Computed values

Within ωB97M-V//ωB97X-D3(BJ), the association complex formed by AlF3 and Zn(C2H5)2 in the gas phase before they exchange ligands to yield Al(C2H5)F2 and Zn(C2H5)F (spin singlet) (remark: not checked against measurements) is found to have an enthalpy relative to the separated reactants at 298 K of -55.4 kJ mol⁻¹.

an intermediate of the gas-phase ligand exchange Pt(acac)2 + Si2H6 → PtH(acac) + CH3C(O)CHC(CH3)OSiH2SiH3 (singlet, whose only reacting bonds are the old Pt-O and the new Pt-H; acac: acetylacetonate) was studied in ωB97M-V//ωB97X-D3(BJ) (remark: not checked against measurements), where its enthalpy relative to the separated reactants at 298 K equals -43.3 kJ mol⁻¹.

the pre-reactive complex for the oxidative addition reaction Ni(CO)3 + Si2H6 → Ni(SiH3)2(CO)3 in the gas phase (spin singlet) was studied in ωB97M-V//ωB97X-D3(BJ) (remark: not checked against measurements), where its enthalpy relative to the separated reactants at 298 K equals -38.4 kJ mol⁻¹.

Within ωB97M-V//ωB97X-D3(BJ), the exit-channel complex of the gas-phase MoO2Cl2 + Al(CH3)3 → MoO2(CH3)Cl + Al(CH3)2Cl ligand exchange (spin singlet) (remark: not checked against measurements) is found to have an enthalpy relative to the separated reactants at 298 K of -149.8 kJ mol⁻¹.

Within PW6B95-D3(BJ)//ωB97X-D3(BJ), the post-reaction complex in the gas-phase reaction of Si(OCH3)3(CH2CH2CH3) with HOSiH2OSiH2OH to give Si(OCH3)2(CH2CH2CH3)(OSiH2OSiH2OH) and CH3OH (singlet; second reactant: a molecular model of a pair of neighbouring silanols; surface modeled: silica) (remark: not checked against measurements) is found to have an enthalpy relative to the separated reactants at 298 K of -75.7 kJ mol⁻¹.

Within PBE0-D3(BJ)//ωB97X-D3(BJ), the reactant complex (RC) of the protolysis SiHCl3(g) + (CH3)2NNH2(g) → SiHCl2NHN(CH3)2(g) + HCl(g) (spin singlet) (remark: not checked against measurements) is found to have an enthalpy relative to the separated reactants at 298 K of -27.2 kJ mol⁻¹.

Within r2SCAN-D4//ωB97X-D3(BJ), the pre-reactive complex in the gas-phase reaction of MoO2Br2 with HOSiH2OSiH2OH to give MoO2(OSiH2OSiH2OH)Br and HBr (singlet; path: proton relay through the neighboring OH; second reactant: a molecular model of a pair of neighbouring silanols; surface modeled: silica) (remark: not checked against measurements) is found to have an enthalpy relative to the separated reactants at 298 K of -57.4 kJ mol⁻¹.

the product complex of the gas-phase ligand exchange Mo(CH2CHCH2)Cp(CO)2 + BH3 → MoHCp(CO)2 + BH2CH2CHCH2 (spin singlet) was studied in PBE0-D3(BJ)//ωB97X-D3(BJ) (remark: not checked against measurements), where its enthalpy relative to the separated reactants at 298 K equals -84.3 kJ mol⁻¹.

Within PBE0-D3(BJ)//ωB97X-D3(BJ), the product complex of the gas-phase reaction WF6 + Si(OOH)(OSiH3)3 → W(OOSi(OSiH3)3)F5 + HF (singlet; second reactant: a molecular model of a hydroperoxide; surface modeled: silica) (remark: not checked against measurements) is found to have an enthalpy relative to the separated reactants at 298 K of -9.5 kJ mol⁻¹.

Within PBE0-D3(BJ)//ωB97X-D3(BJ), the reactant complex of the gas-phase reaction Zr(N(CH3)2)4 + SiH3OH → Zr(N(CH3)2)3(OSiH3) + HN(CH3)2 (singlet; second reactant: a molecular model of a lone silanol, in its smallest model; surface modeled: silica) (remark: not checked against measurements) is found to have an enthalpy relative to the separated reactants at 298 K of -65.5 kJ mol⁻¹.

an intermediate species in the formation of Mo(HCOO)(OH)Br2 from MoO2Br2 and HCHO by gas-phase addition (singlet, whose only reacting bonds are the old H-C and the new C-O) was studied in r2SCAN-D4//ωB97X-D3(BJ) (remark: not checked against measurements), where its enthalpy relative to the separated reactants at 298 K equals -12.7 kJ mol⁻¹.

Within PBE0-D3(BJ)//ωB97X-D3(BJ), the reactant complex of the gas-phase reaction HfCpCl3 + Si(OH)(OSiH3)3 → HfCp(OH)Cl2 + SiCl(OSiH3)3 (singlet; second reactant: a molecular model of a lone silanol; surface modeled: silica) (remark: not checked against measurements) is found to have an enthalpy relative to the separated reactants at 298 K of -58.7 kJ mol⁻¹.